DFT results

optB88-vdW gives Fe substituting for Ir in Zr2IrAuSn2 (R3m) (1 in 4) (remark: doubtful: it includes the strain energy of another functional's geometry) a substitution energy of 1.78 eV.

PBEsol+D3(BJ) predicts that the Zn$_{Al}$ defect (site 3 of 4) in ordered AlTe$_{0.25}$Se$_{0.25}$S$_{0.5}$ (P3m1) (1 out of 16) (remark: doubtful: it includes the strain energy of another functional's geometry) has a substitution energy of 0.25 eV.

DFT (PBEsol) gives the F$_{O}$ defect (6-fold site) in A-lanthanum(III) oxide (biaxial ε$_∥$ = +1.5% on (0001), doping level 1/18) a substitution energy of 0.53 eV.

r2SCAN meta-GGA predicts that the In$_{Sn}$ defect in Sn$_2$HfGeO$_8$ (Immm) (1 out of 4) has a substitution energy of 2.34 eV.

DFT (PBE) predicts that the Pb$_{Zr}$ defect in ZrSe (P6$_3$/mmc) (1 out of 18) has a substitution energy of 3.23 eV.

DFT (PBEsol) predicts that Re substituting for W (site 1 of 2) in W4MoSi10 (Fmmm) (1 in 12) (remark: doubtful) has a substitution energy of 0.19 eV.

r2SCAN+rVV10 gives the O$_{C}$ defect in InZrMgC (P$\bar{6}$m2) (1 out of 8) (remark: doubtful: it includes the strain energy of another functional's geometry) a substitution energy of -4.26 eV.

DFT-LDA predicts that the Sn$_{P}$ defect (next to 2 Al and 2 In) in AlGaInP$_3$ (Imm2) (1 out of 15) (remark: doubtful: it includes the strain energy of another functional's geometry) has a substitution energy of 2.35 eV.

MACE-MPA-0+D3(BJ) (machine-learned potential) predicts that the In$_{Cd}$ defect in CdNaSb (Pnma) (1 out of 8) has a substitution energy of 0.25 eV.

PET-MAD-S 1.6 (machine-learned potential) gives the Nb$_{Zr}$ defect in ordered Zr$_{0.5}$Ti$_{0.5}$N (P3m1) (1 out of 9) a substitution energy of 0.96 eV.

DFT-LDA predicts that the P$_{S}$ defect in zincblende zinc(II) sulfide (1 out of 16) (remark: doubtful) has a substitution energy of 2.58 eV.

DFT (PBEsol) predicts that Br substituting for S in Cd3SeS2 (Imm2) (1 in 10) (remark: doubtful: it relaxed to a cell whose proportions differ from the given one's by over 8%) has a substitution energy of 0.73 eV.

PET-OMAD-S (machine-learned potential) gives the Cd$_{Ga}$ defect (site 4 of 4) in AlGa$_4$InSb$_6$ (P3m1) (1 out of 12) a substitution energy of 0.56 eV.

DFT (PBEsol) predicts that the Zn$_{Si}$ defect in nickel disilicide (Immm) (biaxial ε$_∥$ = +2% on (110), doping level 1/16) has a substitution energy of -0.07 eV.

SCAN predicts that Ge substituting for Tl in TlBi2 (P6/mmm) (1 in 12) (remark: doubtful: it includes the strain energy of another functional's geometry) has a substitution energy of 1.16 eV.

MACE-MPA-0 (machine-learned potential) predicts that Bi substituting for Sn in Nb4Co4Sn3Pb (P-43m) (1 in 6) has a substitution energy of 0.93 eV.

SevenNet-l3i5 (machine-learned potential) predicts that the Sb$_{Te}$ defect (site 4 of 5) in ordered W$_{0.5}$Mo$_{0.5}$Te$_{1.25}$S$_{0.25}$Se$_{0.5}$ (Cm) (1 out of 10) (remark: doubtful: it includes the strain energy of another functional's geometry) has a substitution energy of 0.50 eV.

PET-OMAD-S (machine-learned potential) predicts that the P$_{C}$ defect (site 2 of 3) in SiGe$_5$C$_6$ (P31m) (1 out of 18) has a substitution energy of 0.54 eV.

PBE+D3(BJ) gives the Sb$_{Te}$ defect (next to 3 Mo) in ordered W$_{0.5}$Mo$_{0.5}$Se$_{1.5}$Te$_{0.5}$ (P3m1) (1 out of 6) a substitution energy of 1.05 eV.

DFT-LDA gives As substituting for N in rock-salt TiN (Fm-3m) (1 in 16) (remark: doubtful: it includes the strain energy of another functional's geometry) a substitution energy of 6.55 eV.

WC gives a zinc-on-boron substitution in w-BN (P63mc) (substituted fraction x = 1/24) (remark: doubtful: it includes the strain energy of another functional's geometry) a substitution energy of 6.92 eV.

PET-MAD-S 1.6 (machine-learned potential) predicts that B substituting for C in SiC (I4/mmm) (under +2% of biaxial strain in the (001) plane, 1 in 16) has a substitution energy of 0.90 eV.

MACE-MPA-0 (machine-learned potential) predicts that In substituting for Zn (6-fold site) in Zn2Sn3O8 (P63mc) (1 in 4) has a substitution energy of -0.40 eV.

DFT (PBEsol) predicts that the N$_{O}$ defect (next to 1 Hf and 2 Sn) in SnHfO$_4$ (Cmmm) (1 out of 16) has a substitution energy of 4.83 eV.

PET-MAD-S 1.6 (machine-learned potential) gives P substituting for Te in rock-salt SnTe (Fm-3m) (1 in 16) a substitution energy of 0.86 eV.

PBE+D3(BJ) predicts that the As$_{Se}$ defect (site 2 of 5) in ordered MoSe$_{1.25}$Te$_{0.75}$ (P3m1) (1 out of 15) has a substitution energy of 1.24 eV.

DFT-LDA predicts that the P$_{Te}$ defect (site 1 of 2) in ordered MoS$_{0.5}$Se$_{0.5}$Te (P3m1) (1 out of 8) (remark: doubtful: it includes the strain energy of another functional's geometry) has a substitution energy of 0.08 eV.

DFT (PBEsol) gives the Ca$_{Sc}$ defect in GaScYN$_3$ (P3m1) (1 out of 4) a substitution energy of 3.22 eV.

DFT (PBE) gives Co substituting for Fe in rhombohedral BiFeO3 (R3c) (1 in 6) (remark: doubtful) a substitution energy of 1.24 eV.

DFT-LDA predicts that the Sb$_{Si}$ defect (next to 2 Ge, 3 Si and 5 W) in W$_3$Ge$_2$Si$_4$ (C2/m) (1 out of 12) (remark: doubtful: it includes the strain energy of another functional's geometry) has a substitution energy of 2.34 eV.

SevenNet-0 (machine-learned potential) gives the Sc$_{Al}$ defect in rhombohedral lanthanum aluminum oxide (1 out of 8) a substitution energy of -0.70 eV.

rSCAN predicts that the C$_{Ge}$ defect (site 4 of 5) in ordered Si$_{0.125}$Ge$_{0.875}$ (Amm2) (1 out of 28) (remark: doubtful: it includes the strain energy of another functional's geometry) has a substitution energy of 2.19 eV.